Simulation summary

We ran DFT-PBE on GeLuNbO8Si (I-4m2, no. 119) (with the lattice vectors of LaSiGeNbO8) and found that its CBM effective mass is 2.50 mₑ. We ran GLLB-SC on tantalum nitride (TaN) (I41md, no. 109) (ε_biax = +2% in the (001) plane, all other strains zero) and found that its CBM effective mass is 0.58 mₑ. We ran DFT-PBEsol on Br3Cu2Na (Cmcm, no. 63) and found that its CBM effective mass is 0.31 mₑ. When HgNa2O2 (I4/mmm, no. 139) ((001) in-plane biaxial strain of +1.6%) is calculated with GLLB-SC, the CBM effective mass is 0.79 mₑ.